Calculated properties

Q: What does DFT-r2SCAN give for MnCo4Ga3 (Pmmm) (remark: doubtful)?
A: The net spin moment is 0.63 μB per atom.